Calculated properties

We ran r2SCAN+rVV10 on the etch step Br2(g) → Br (near the surface, with no covalent bond to it) + Br (on its neighbour Si), with none of the surface's bonds parted, where Br isn't free, but shares its unpaired electron with Br, 2.9 Å away (the first reaction of Br2 near the Si-Si back bond of (*Si)2(*SiBr)SiBr) on Br-terminated Si(100)-(2×1), one Br per dimer atom (1.18 nm² cell) (remark: a structure isn't fully relaxed; the saddle may be that of another motion) and found that its ΔZPE of activation from the adsorbed state is -0.03 eV and its zero-point vibrational energy correction to the TS energy, with separated reactants as the zero of energy is -0.02 eV.